Simulation summary

SnF4(001), reaction SnI3* + F* + SiI4(g) → SnI4* + SiFI3(g) at a top Sn atom (originally bonded to 6 F), 1.65 nm² cell | ωB97M-V//r2SCAN+rVV10 (remark: not checked against measurements; a state may be metastable) | ΔE_uptake of the ligand -0.62 eV
amorphous HfOF2, top Hf atom (originally bonded to 6 F) carrying 4 acac (the surface has 4 F fewer), A = 1.39 nm² per surface cell | r2SCAN+rVV10 (remark: a state may be metastable; crowded by its periodic images; one site of one small amorphous model) | atoms-in-molecules (AIM) Bader charge of Hf 2.85 e | total ligand charge from Bader analysis -2.58 e | outward shift of the Hf atom 0.73 Å | shortest hafnium–surface bond length 2.12 Å | number of remaining Hf–surface bonds 2
the gas-phase ligand exchange MoHCp(CO)3 + SiH2Cl2 → MoCpCl(CO)3 + SiH3Cl | r2SCAN-D4//ωB97X-D3(BJ) (remark: not checked against measurements) | enthalpy of reaction at 298 K 63.3 kJ/mol
HfO2(-111) (monoclinic phase, bare surface), etch step F2(g) → F (on 1 Hf) + F (on 2 Hf), with the surface's O-Hf and O-O formed, and Hf-O parted (F2 breaking its F-F bond), A = 1.31 nm² per surface cell | r2SCAN+rVV10 (remark: not checked against measurements; no saddle was found) | energy barrier from the start of the reaction path 0.00 eV
Nb (space group Im-3m), substitutional Ar on the Nb site at the 1/2⟨111⟩ screw dislocation, b = 1/2⟨111⟩, line direction ⟨111⟩, defect spacing of 8.5 Å along the line | r2SCAN on PBEsol geometries (remark: this method missed its lab check in other metals) | binding energy to the dislocation (positive = attractive) 0.53 eV
amorphous In2O3, O atom (bonded to 4 In at 2.11 to 2.21 Å), defect-free quenched configuration #5 | r2SCAN with semicore states (remark: such values missed their lab check; a learned potential made the glass) | ¹⁷O quadrupole coupling constant (C_Q) -1.58 MHz
wurtzite GaN with 16.7% Be and 16.7% Hf on the cation sublattice, stress-free, Ga32Be8Hf8N48 SQS supercell, one configuration, monodomain | LDA (remark: not checked against measurements) | e33 2.07 C/m2 | e31 -0.61 C/m2 | e15 -0.24 C/m2 | e31,f piezoelectric coefficient of a substrate-clamped film -1.54 C/m2
freestanding ZrO2 membrane with (001) faces and 6 cation layers, derived from the polar oIII polymorph (Pca2_1), polar axis [001], (1×2) slab, 2 OH⁻/H⁺ adsorbed on the positive/negative faces and 1 Zr-site Ce per 53 Å² cell, dopants in the first cation layer of the negatively polarized face | PBEsol on r2SCAN+rVV10 geometries (remark: not checked against measurements) | solution energy per Ce, taking up fluorite CeO2 and giving off monoclinic ZrO2 -0.280 eV per Ce
Sc-substituted GaP (F-43m, 3.12% Sc occupancy on the Ga site, 7.7×10²⁰ cm⁻³), periodic doping, neutral charge state, lattice vectors held at pristine r2SCAN values, -43m symmetry at the dopant | r²SCAN (remark: not checked against measurements) | average distance from Sc to its nearest neighbors 2.509 Å | Sc offset from the regular lattice position 0.00 Å | mean bond distance between the atom to be replaced and its first neighbours in the perfect host crystal 2.361 Å
amorphous 4:1:1 indium-gallium-zinc oxide, O atom (neighbours Ga at 1.87 Å (which has 4 O), Ga at 1.98 Å (4 O), Zn at 2.05 Å (3 O), In at 2.18 Å (5 O); 2.54 Å from the defect) at an O vacancy (charge 0; the missing O was bonded to 2 In, 1 Ga and 1 Zn; nearest metals Zn at 1.7 Å, Ga at 1.7 Å, In at 2.4 Å, In at 2.4 Å and Ga at 3.3 Å), broadening width 1 eV, energies corrected to reproduce the experimental peak in ZnO | r2SCAN with a full core hole (remark: such values missed their lab check; a learned potential made the glass) | oxygen K-edge photoabsorption onset (defined by σ reaching 0.25 Mb) 532.32 eV | absorption-weighted mean photon energy ⟨E⟩ at the O K edge from 528 to 548 eV 538.72 eV | position of the 1st of 3 absorption peaks at the O K edge 535.9 eV | position of the 2nd of 3 oxygen K-edge absorption peaks 539.3 eV | energy of the 3rd of 3 peaks in the O K-edge XAS spectrum 544.1 eV
the Σ5 (210)[001] symmetric tilt grain boundary in L12 Al3Sc, pulled along its normal at 0 K with the lateral lattice held, 56-site bicrystal 4.1 Å across at its narrowest with boundaries 13 Å apart, 450 eV cutoff, strain counted from the clean bicrystal's length, tension positive | r²SCAN | normal stress σn (ε = 16.5%) 12.9 GPa
elementary step RhCl(CO)2* + O* ⟶ RhCl(CO)* + CO2* on O-precovered Rh(211) at 7.5 O per nm², lateral cell area: 1.07 nm² | rev-vdW-DF2 (remark: the barrier may be too high, as the path starts above the reactants' lowest state; the layer rearranges into a higher form than its reference, and a lower one may exist; the barrier may be too low, as DFT didn't follow the whole path) | stretched Rh-C bond length in the TS geometry (bond breaking) 1.96 Å | r(C···O) of the newly forming bond in the transition structure 1.82 Å | modulus of the imaginary harmonic frequency of the transition structure on a rigid slab 364 1/cm | net charge on the adsorbate at the saddle point (Bader partitioning) -0.76 e | ΔE_ZPE‡ for the forward reaction -0.04 eV
AlSb (space group F-43m), Zn_i at the 30° Al-core Shockley partial, Burgers vector 1/6⟨112⟩, line along ⟨110⟩, glide plane (111), core structure: glide set, with its core atoms paired along the line, one defect per 17.5 Å of line | dielectric-dependent r2SCAN hybrid on r2SCAN geometries (remark: the same calculation in r2SCAN missed its lab check in Si) | dislocation binding energy of the defect with charge 0, positive if attractive 0.48 eV
an extra La atom in amorphous SiO2 of low density, charge +2, Fermi level at mid-gap, mean over cells' lowest sites | DD-PBE0 on r2SCAN geometries (remark: not checked against measurements; the glass is a bond-switching model) | solution energy relative to a free La atom -5.23 eV
Al–CH3CH(CH2)CH3 bond scission in adsorbed Al(CH3CH(CH2)CH3)2(EtCp) giving Al(CH3CH(CH2)CH3)(EtCp)* + CH3CH(CH2)CH3* on RuAl(110) with mixed Al/Ru termination | rev-vdW-DF2 (remark: this method puts whole depositions too far uphill; an adsorbate's ring lies on the surface, and has nearly left its metal) | reaction energy E_rxn, non-interacting separate adsorbates -0.29 eV
amorphous SiO2 with 4.1 OH per nm², surface O atom (bonded to Si, and to Si of the adsorbate; 0.3 Å below the adsorbate-free surface's top heavy atom; one of 2 alike) beside the adsorbed product of the step O-H* + O-SiI3* → (O)2SiI2* + HI (earlier: SiI4 binds at O-H and loses I as HI), coverage 0.69 per nm² | r2SCAN ΔSCF on r2SCAN+rVV10 geometries (remark: its lab check passed, but had no case like this; one small patch, and a learned potential made the glass; the surface is metastable, as it has a lower form; the product may have lower forms) | O 1s BE (vs. E_vac of the adsorbate-free surface, one-point calibration to experiment) 538.26 eV | O 1s core-level shift with respect to the substrate line 0.05 eV | initial-state contribution to the O 1s core-level shift relative to the substrate peak 0.24 eV | final-state component of the O 1s CLS (referenced to the substrate line) -0.19 eV
bare rutile TiO2(110), ordered monolayer of the alcohol C10H5F17O (R-OH → RO* + H*, R = 1H,1H,2H,2H-perfluorodecyl, H* on a surface anion), surface density 2.61 molecules per nm², 1 in each cell | BEEF-vdW on rev-vdW-DF2 geometries (remark: not checked against measurements; sensitive to the slab's thickness) | per-molecule reaction energy ΔEr (from the uncoated surface and gaseous reactant, ΔEr < 0 favorable) -1.66 eV
gaseous SbF5, name: antimony pentafluoride | binary-encounter-Bethe (BEB) theory on G0W0 levels//ωB97X-D3(BJ) (remark: not checked against measurements) | kiz (Maxwellian, Te = 2 eV) 1.3e-17 m³/s | kiz (Maxwellian, Te = 3 eV) 2.8e-16 m³/s | kiz (Maxwellian, Te = 5 eV) 3.8e-15 m³/s | kiz (Maxwellian, Te = 10 eV) 3.3e-14 m³/s
amorphous In-Ga oxide (In:Ga = 1:5), Ga atom (bonded to 5 O at 1.88 to 2.01 Å), defect-free, quenched sample 5 | LAK on r2SCAN geometries (remark: such values missed their lab check; a learned potential made the glass) | C_Q(⁷¹Ga) 12.8 MHz
H_i in a-In-Sn-Zn-O (In:Sn:Zn = 3:1:2) | DD-PBE0 (remark: a learned potential made the glass; not checked against measurements) | standard deviation of ε(+1/-1) across sites (hydride only for q = -1) 0.18 eV
amorphous gallium-zinc oxide (1:2 Ga:Zn), O atom (neighbours Ga at 1.83 Å (which has 4 O), Ga at 1.89 Å (3 O), Zn at 1.98 Å (4 O); 2.81 Å from the defect) at interstitial H (charge -1; as H on metal; nearest metals Ga at 1.6 Å, Zn at 2.9 Å, Zn at 3.1 Å, Ga at 3.2 Å and Zn at 3.4 Å) | HSE06 ΔSCF on r2SCAN geometries (remark: not checked against measurements; a learned potential made the glass; usually not the lowest form at this charge; without the cell's charged background, about 0.2 eV higher per unit of positive charge) | oxygen 1s core-level binding energy minus its mean value in the film without defects 0.08 eV
GaAs, antisite gallium on the arsenic sublattice neighboring the hydrogen interstitial, ground-state configuration in each charge state | HSE (remark: the spin is unsure) | ΔV_rel (q = +1, EF = EV) 16.0 Å³ | relaxation volume of the defect with charge +1, electron chemical potential at the CBM 34.9 Å³ | lowest (most negative or least positive) strain derivative of the formation energy among defect orientations, (001) biaxial tension, charge state +1, Fermi level at the valence band maximum -91 meV/% | upper bound over defect orientations of the formation energy change per unit tensile biaxial strain in the (001) plane, charge +1, Fermi level at VBM -67 meV/% | strain sensitivity of the defect formation energy under [110] uniaxial tensile stress, signed minimum over orientations (q = +1, Fermi level at VBM) -76 meV/% | max. dE_f/dε over orientations (uniaxial stress ∥ [110], tensile ε > 0, q = +1, EF = E_VBM) 11 meV/%
the aqueous cleavage of the Ge-Se bond of GeH2(OH)-SeGeH3 (a cluster model of GeSe) by acid hydrolysis with H3O⁺, 3 further explicit waters, etchant at 1 mol/L, associative path | ωB97M-V/C-PCM//B3LYP-D4 (remark: this method missed its lab check; the vibrations don't confirm a saddle; probably too high, as the hydronium must stay beside the bond) | ΔG_TS2 relative to the free reactants (Ge-O bond forming, T = 25 °C) 123.3 kJ/mol
Pb-substituted perovskite CaTiO3 (6 Pb on Ca sites per 8 formula units), Pmm2 (No. 25), one unstressed SQS cell, pseudocubic setting with a ≤ b ≤ c | LDA (remark: not checked against measurements; functionals give different forms of the perovskite cell; one mode may be slightly unstable) | cell parameter a 3.822 Å | lattice parameter b 3.830 Å | unit cell parameter c 4.062 Å | formula-unit volume 59.46 Å³ | mean bridging-anion bond angle between neighbouring octahedra 164.1 °